Calculated properties

Calculations on zinc on the aluminum site near the interface of a-Al2O3 on a-InGa3Zn2O8 (2.0 Å into the amorphous Al2O3 from interface 2, at a site bonded to 4 O) with r2SCAN (remark: one site in one model; a metastable level in HSE06; involves a charge at which the stack's own anions bond to each other; not converged with the cell's size; the same calculation in HSE06 missed its lab check) yield a defect level (+1/0) above EV of a-InGa3Zn2O8 of 0.46 eV.